First-principles data

| compound | case | functional | remark | enthalpy at 298 K with respect to the infinitely separated reactants [kJ mol⁻¹] |
|---|---|---|---|---|
| intermediate in the insertion channel leading to Ti(GeH₂I)I₃ in the gas-phase TiI₄ + GeH₂ reaction | S = 0, new bonds formed and old bonds not yet broken | PBE0-D3(BJ)//ωB97X-D3(BJ) | not checked against measurements | -137.0 |
| RuF₅···HN(CH₃)₂ reactant complex on the gas-phase protonolysis pathway to Ru(N(CH₃)₂)F₄ + HF | multiplicity = 4 | r2SCAN-D4//ωB97X-D3(BJ) | not checked against measurements | -248.1 |
| reactant complex of the gas-phase oxidative addition Ru(CH3)Cp(CO) + HBr → RuH(CH3)CpBr(CO) | multiplicity = 1 | PW6B95-D3(BJ)//ωB97X-D3(BJ) | not checked against measurements | -53.4 |
| intermediate of the gas-phase ligand exchange Nb((CH3)3CN)(N(CH3)2)3 + SiH2I2 → Nb((CH3)3CN)(N(CH3)2)2I + SiH2IN(CH3)2 | S = 0, new bonds formed and old bonds not yet broken | PW6B95-D3(BJ)//ωB97X-D3(BJ) | not checked against measurements | -55.3 |
| exit-channel complex of the protolysis TaHF₄(g) + H₂(g) → TaH₂F₃(g) + HF(g) | multiplicity = 1 | PW6B95-D3(BJ)//ωB97X-D3(BJ) | not checked against measurements | 147.3 |
| pre-reactive complex for the protonolysis reaction Sn(CH₃)₃F + HF → Sn(CH₃)₂F₂ + CH₄ in the gas phase | multiplicity = 1 | ωB97M-V//ωB97X-D3(BJ) | not checked against measurements | -42.1 |
| reaction intermediate of Rh(CH₃)₃F₃ + Al(CH₃)₃ → Rh(CH₃)₄F₂ + Al(CH₃)₂F (ligand exchange, gas phase) | doublet, whose only reacting bonds are the old Rh-F and the new Al-F | ωB97M-V//ωB97X-D3(BJ) | not checked against measurements; a species has a lower, rearranged form | -338.5 |
| pre-reactive complex for the protonolysis reaction TiF₄ + CH₃SH → Ti(CH₃S)F₃ + HF in the gas phase | multiplicity = 1 | PW6B95-D3(BJ)//ωB97X-D3(BJ) | not checked against measurements | -36.5 |
| post-reaction complex for the gas-phase ligand metathesis HfI₄ + GeH₄ → HfHI₃ + GeH₃I | multiplicity = 1 | ωB97M-V//ωB97X-D3(BJ) | not checked against measurements | 82.0 |
| pre-reactive complex for the protonolysis reaction TaCl₄F + HF → TaCl₃F₂ + HCl in the gas phase | multiplicity = 1 | PW6B95-D3(BJ)//ωB97X-D3(BJ) | not checked against measurements | -26.5 |
| exit-channel complex of the gas-phase ReF₆ + SiCl₃ → ReF₅ + SiCl₃F abstraction | triplet state | PW6B95-D3(BJ)//ωB97X-D3(BJ) | not checked against measurements; strong spin-orbit coupling is left out | -300.9 |
| reactant complex of the gas-phase protolysis Ti(N(CH3)2)2Cl2 + N2H4 → Ti(N(CH3)2)2(NH2NH)Cl + HCl | multiplicity = 1 | PW6B95-D3(BJ)//ωB97X-D3(BJ) | not checked against measurements | -60.0 |
| pre-reactive complex for the protonolysis reaction IrF₆ + PH₃ → Ir(PH₂)F₅ + HF in the gas phase | multiplicity = 4 | PBE0-D3(BJ)//ωB97X-D3(BJ) | not checked against measurements; strong spin-orbit coupling is left out | -48.6 |
| reaction intermediate of TaHF₄ + BH₃ → TaH₂F₃ + BH₂F (ligand exchange, gas phase) | S = 0, new bonds formed and old bonds not yet broken | r2SCAN-D4//ωB97X-D3(BJ) | not checked against measurements | -67.7 |
| reactant complex of the gas-phase protolysis Ta((CH3)3CN)(N(CH3)2)3 + CH3OH → Ta((CH3)3CN)(N(CH3)2)2(CH3O) + HN(CH3)2 | multiplicity = 1 | r2SCAN-D4//ωB97X-D3(BJ) | not checked against measurements | -27.8 |
| reactant complex of the gas-phase reaction Hf(CH3)2Cp2 + Si(OH)(OSiH3)3 → Hf(CH3)2Cp(OH) + Si(OSiH3)3(cyclo[CHCHCHCHCH]) | singlet; second reactant: a molecular model of a lone silanol; surface modeled: silica | PW6B95-D3(BJ)//ωB97X-D3(BJ) | not checked against measurements | -34.5 |
| the reactant complex of the gas-phase protolysis Ti(NH2)3Br + NH3 → Ti(NH2)4 + HBr | singlet | ωB97M-V//ωB97X-D3(BJ) | not checked against measurements | -41.0 |
| the reactant complex of the gas-phase silylation ReCl5 + SiHCl3 → Re(SiCl3)Cl4 + HCl | triplet | PW6B95-D3(BJ)//ωB97X-D3(BJ) | not checked against measurements; strong spin-orbit coupling is left out | -14.6 |
| pre-reactive complex for the protonolysis reaction Ta(CH₃)₃Cl₂ + PH₃ → Ta(CH₃)₃(PH₂)Cl + HCl in the gas phase | multiplicity = 1 | r2SCAN-D4//ωB97X-D3(BJ) | not checked against measurements | 1.5 |
| exit-channel complex of the protolysis RhF₅I(g) + HI(g) → RhF₄I₂(g) + HF(g) | in the doublet electronic state | r2SCAN-D4//ωB97X-D3(BJ) | not checked against measurements; spin-contaminated; a ground state's spin is unsure | -185.8 |
| product complex of the gas-phase protolysis Ru(acac)3 + HCl → Ru(acac)2Cl + Hacac | doublet; Hacac: acetylacetone (enol), acac: acetylacetonate | PBE0-D3(BJ)//ωB97X-D3(BJ) | not checked against measurements | -42.6 |
| product complex of the gas-phase ligand exchange Rh(C2H4)2(acac) + AlCl3 → Rh(C2H4)2Cl + Al(acac)Cl2 | singlet; acac: acetylacetonate | PW6B95-D3(BJ)//ωB97X-D3(BJ) | not checked against measurements | -194.9 |
| product complex of the gas-phase abstraction Ru(MeCp)2 + O → Ru(cyclo[C(CH2)CHCHCHCH])(MeCp) + OH | triplet state | r2SCAN-D4//ωB97X-D3(BJ) | not checked against measurements | -158.6 |
| pre-reaction complex of the gas-phase ligand exchange SiH₂I₂ + Al(C₂H₅)₃ → SiH₂ICH₂CH₃ + Al(C₂H₅)₂I | multiplicity = 1 | PW6B95-D3(BJ)//ωB97X-D3(BJ) | not checked against measurements | -38.1 |